Simulation summary

Task: estimate the LC-ωPBE-D3(BJ)/SMD//B3LYP-D4 result for Ge–Si bond cleavage in Ge(SiH3)(OH)2-SiH3 (a cluster model of SiGe) by HF2⁻ in aqueous solution (no further explicit waters, etchant at 1 mol/L, associative path) (remark: this method missed its lab check; the change with temperature is unreliable; with so few waters the separated reactants lie too high, so the etchant seems too reactive; ωB97M-V's barriers for Ge and SiGe are far above those from measured etch rates).
Answer: log10 of the per-bond transition state theory rate in s⁻¹ at 80 °C in 1 M etchant -8.3